First-principles data

formula, space group, system, theory, remark, result
Ir2AuZn3, P4/mmm, "Mg incorporated on the Zn sublattice (next to 4 Au, 4 Ir and 6 Zn), 1 of 12 replaced", optB86b-vdW, -, density of states within about 0.4 eV of the Fermi energy 0.364 states/eV per atom
SrLa2Ni9, R-3m, -, BEEF-vdW, -, density of states within about 0.4 eV of the Fermi energy 0.912 states/eV per atom; electron spin polarization in an energy window around E_F -14.62 %; max. atomic spin moment m_s 0.194 μ_B
Au4InSi, P-1, -, PBEsol, -, density of states within about 0.4 eV of the Fermi energy 0.313 states/eV per atom
B2 IrAl, Pm-3m, "Ge incorporated on the Ir sublattice, 1 of 16 replaced", BEEF-vdW, -, density of states within about 0.4 eV of the Fermi energy 0.289 states/eV per atom
Ti4AuZn, P4/mmm, "Zr incorporated on the Ti sublattice (next to 8 Ti and 4 Zn), 1 of 16 replaced", WC, -, density of states within about 0.4 eV of the Fermi energy 0.789 states/eV per atom
In2Ga2PSb3, R-3m, -, r2SCAN, -, density of states within about 0.4 eV of the Fermi energy 0.470 states/eV per atom
α-titanium aluminum carbide 312, -, "B incorporated on the C sublattice, 1 of 16 replaced", r2SCAN+SOC, -, density of states within about 0.4 eV of the Fermi energy 0.305 states/eV per atom
Sc5Ni2Sn, Fmmm, "Co incorporated on the Ni sublattice, 1 of 8 replaced", HISS, doubtful: it relaxed to a cell whose proportions differ from the given one's by over 8%, density of states within about 0.4 eV of the Fermi energy 0.591 states/eV per atom
NbRhP, Pnma, -, HSE06, -, density of states within about 0.4 eV of the Fermi energy 0.430 states/eV per atom
TiAg3Zn12, P4/mmm, "neutral vacancy on the Zn sublattice (site 1 of 5), 32-atom simulation cell", HISS, -, density of states within about 0.4 eV of the Fermi energy 0.245 states/eV per atom
InGa4P2Sb3, Cm, "Si incorporated on the Ga sublattice (next to 1 P and 3 Sb), 1 of 12 replaced", r2SCAN, -, density of states within about 0.4 eV of the Fermi energy 0.179 states/eV per atom
La3RhPt2In3, P31m, -, r2SCAN, -, density of states within about 0.4 eV of the Fermi energy 0.680 states/eV per atom
Ti8PbO9, R3m, far pair, HISS, -, density of states within about 0.4 eV of the Fermi energy 0.188 states/eV per atom
RuPtGa2, P4/mmm, -, TASK, -, density of states within about 0.4 eV of the Fermi energy 0.276 states/eV per atom
L12 Ni3Fe, -, "Sb incorporated on the Ni sublattice, 1 of 24 replaced", r2SCAN, -, density of states within about 0.4 eV of the Fermi energy 0.710 states/eV per atom; electron spin polarization in an energy window around E_F -59.28 %; total spin magnetic moment of the cell 40.94 μ_B; max. atomic spin moment m_s 3.237 μ_B
SnSi2Ge3C2, Pmm2, -, LDA, -, density of states within about 0.4 eV of the Fermi energy 0.288 states/eV per atom